According to vdW-DF-C09, Nb5TaZr2Se12 (P1, #1) (remark: doubtful) has a mh* (harmonic average over directions) of 3.759 mₑ.
At the HSE06 level, SrBaGe (F-43m, #216) (remark: doubtful) shows a mh* (harmonic average over directions) of 0.593 mₑ.
According to SCAN+rVV10, Ga5InAs6 (P31m, #157) has a mh* (harmonic average over directions) of 0.089 mₑ.
At the HSE06 level, In4NPSbAs (I-4) (remark: doubtful: the gap is so narrow that the bands may be inverted) shows a mh* (harmonic average over directions) of 0.063 mₑ.